Crystal; System; Functional; Remark; Formation energy relative to Al(s) [eV]; ΔE_ads relative to the clean surface (positive = weaker adsorption) [eV]
Al(ads) on Rh(111) predosed with Al to 11.9 atoms per nm²; A = 1.01 nm²; rev-vdW-DF2; "this method missed its lab check on clean surfaces; the surface itself rearranges; the layer rearranges into a higher form than its reference, and a lower one may exist; the search may have missed a lower arrangement of the layer"; -0.62; 0.49